According to r2SCAN, the neutral ruthenium vacancy in intermetallic RuCuZn$_2$ [C2/m] (36-atom simulation cell) has an average DOS within approximately ±0.4 eV of the Fermi level of 0.469 states/eV per atom.
At the PBEsol level, VRu2Zn [Immm] shows a bulk modulus K of 254 GPa.
At the HSE06 level, the (100) surface of potassium calcium bromide K$_2$CaBr$_4$ [C2/m] (film 18.3 angstroms in thickness) shows a calculated smallest valence-to-conduction band gap at the same k-point of 5.315 eV.
According to r²SCAN+D3(BJ), the neutral sulfur vacancy (next to 2 Pt and 1 Ta) in Pt$_2$TaS$_2$Se$_4$ [Cm] (27-atom simulation cell) has a mean outward relaxation of the nearest neighbours around the defect of 0.008 Å and a maximum displacement of a host atom from its unrelaxed position of 0.378 Å.
At the LDA level, Ir substituting for Pt in L10 CoPt [P4/mmm] (12.5% Ir) shows an average DOS within approximately ±0.4 eV of the Fermi level of 1.366 states/eV per atom, a spin polarisation of the electronic states near the Fermi level of -33.08 %, a total magnetic moment per cell of 16.8 Bohr magnetons and a largest atomic spin magnetic moment of 1.697 Bohr magnetons.
At the WC+SOC level, a chromium substitutional on germanium in A15 V$_3$Ge (doped with 25% chromium) shows an average DOS within approximately ±0.4 eV of the Fermi level of 1.101 states/eV per atom.
At the r2SCAN level, ordered Mg$_{0.2}$Zn$_{0.8}$Sc [P4/mmm] shows a unit-cell parameter a of 3.343 Å, a length of lattice vector c of 17.42 Å, a mass density of 4.356 g/cm^3, an average nearest-neighbor distance of 2.904 Å and a min. internuclear distance of 2.861 Å.
At the PBEsol level, Ta3V3SiGe2 [P-62m] shows a net magnetization of 0.2 Bohr magnetons per atom.
According to r2SCAN, a neutral As vacancy (site 3 of 5) in In3Al3As5Sb [P3m1] (36-atom cell) has a mean outward relaxation of the nearest neighbours around the defect of -0.302 Å and a maximum displacement of a host atom from its unrelaxed position of 0.399 Å.
According to r2SCAN, a palladium substitutional on niobium in intermetallic Nb$_3$Ir [Pm$\bar{3}$n] (1-in-24 replacement) has a unit-cell parameter a of 5.138 Å, a mean dopant-site bond length (CN = 14) of 2.983 Å and a relative variation of the volume per atom of -0.718 %.
At the rev-vdW-DF2 level, CaF2-type nickel disilicide shows an average DOS within approximately ±0.4 eV of the Fermi level of 0.284 states/eV per atom.
According to HSE06, the (001) surface of lanthanum rhodium germanide LaRhGe$_2$ [Cmcm] (film 6.5 angstroms in thickness) (remark: doubtful: it includes the strain energy of another functional's geometry) has a surface energy γ of 1.2 J/m².
At the HSEsol level, the (001) surface of strontium iridium silicide SrIrSi [P2$_1$3] (film 9.7 angstroms in thickness) shows an average DOS within approximately ±0.2 eV of the Fermi level of 0.327 states/eV per atom.
According to SOGGA11, a chlorine substitutional on sulfur in ordered Cd$_{0.25}$Hg$_{0.75}$S$_{0.25}$Te$_{0.75}$ [Amm2] (1-in-4 replacement) has a substitution energy of -0.8 eV.
At the r2SCAN level, Hf2WTiO8 [Immm] shows a largest atomic spin magnetic moment of 0.938 Bohr magnetons.
According to LAK, CaSn2Ge2O9 [C2] (remark: doubtful: it includes the strain energy of another functional's geometry) has a mixing enthalpy with respect to C2 CaGe$_4$O$_9$ and C2 CaSn$_4$O$_9$ of 55.59 meV atom⁻¹.
According to PBEsol, ordered Cd$_{0.75}$Zn$_{0.25}$S$_{0.25}$Te$_{0.75}$ [Amm2] has a unit-cell parameter a of 4.377 Å, a unit-cell parameter b of 8.871 Å, a length of lattice vector c of 12.41 Å, a mass density of 5.635 g/cm^3, an average nearest-neighbor distance of 2.625 Å and a Te–neighbour distance averaged over the 4 closest atoms of 2.757 Å.
According to HSE12, the (001) surface of CsYbI3 [Pnma] (8.3 Å film) (remark: 4f levels left out) has a conduction band minimum below the vacuum level of 1.8 eV.
According to LDA, the (110) surface of intermetallic MoCr$_4$ [I4/m] (film 9.1 angstroms in thickness) has a calculated band gap of 0.0 eV.
At the r2SCAN level, a neutral oxygen interstitial in intermetallic Ta$_4$NbMo$_3$ [Pmmm] (relative to the pure elements, supercell of 32 atoms) shows a formation enthalpy of -2.8 eV.
At the PBEsol level, Sn4SO7 [R3] shows an average volume per atom of 12 Å³ per atom.
At the r2SCAN level, the (110) surface of intermetallic HfCoNiGa [F$\bar{4}$3m] (film 4.2 angstroms in thickness) shows a surface energy γ of 2.0 J/m².
At the r2SCAN level, BaLa4Mg [P4/mmm] shows an average DOS within approximately ±0.4 eV of the Fermi level of 1.328 states/eV per atom.
At the PET-OMat-S (machine-learned potential) level, a silicon substitutional on arsenic (site 5 of 5) in ordered InP$_{0.125}$As$_{0.875}$ [Pmm2] (1-in-14 replacement) shows a substitution energy of 1.4 eV.